[r²SCAN] Ti6MnGe (P-4): density = 5.21 g/cm3, energy relative to competing phases = 77 meV atom⁻¹, cohesion energy = 4.61 eV/atom, electronic density of states at the Fermi level N(EF) = 0.80 per eV per atom